Computed values

monoclinic Sr2PuHfO6 (C2/m) was studied in r2SCAN+U, where its Pu magnetic moment equals 3.55 Bohr magnetons.
orthorhombic Ni3Pt (Cmcm) was studied in r²SCAN, where its Pt magnetic moment equals 0.37 Bohr magnetons.